DFT results

Q: What does r2SCAN+rVV10 give for an Au(001) top electrode / P4mm PbTiO3(001) / SrO-terminated SrRuO3(001) bottom electrode stack under short-circuit conditions (17 cation planes thick, ending in TiO2, cubic perovskite SrRuO3 and fcc Au strained to fit the film, abrupt single-domain model) (remark: not checked against measurements)?
A: The lower principal strain of the bottom electrode to fit the film (positive if tensile) is -1.0 %, the higher principal strain of the bottom electrode to fit the film (positive if tensile) is -1.0 %, the lower principal strain of the top electrode to fit the film (positive if tensile) is -5.7 % and the higher principal strain of the top electrode to fit the film (positive if tensile) is -5.7 %.